DFT results

Q: What does r2SCAN give for an O atom (bonded to 1 In, 1 Ga and 1 Zn; 3.66 Å from the defect) at interstitial H (charge -1; as a hydroxyl; nearest metals Ga at 2.6 Å, In at 2.7 Å, In at 2.7 Å, In at 2.9 Å and Zn at 3.0 Å) in low-density amorphous InGaZnO4 (5.24 g/cm³) (remark: not checked against measurements; a learned potential made the glass; metals trap two of the electrons, and in HSE06 such forms are almost never as stable as charge +1; includes a lasting rearrangement of the glass; without the cell's charged background, about 0.2 eV higher per unit of positive charge; with the core hole its sign may differ)?
A: The initial-state O 1s binding-energy shift (relative to its element's mean in the defect-free film) is 0.06 eV and the initial-state O 1s binding-energy shift (relative to the same atom without the defect) is -0.03 eV.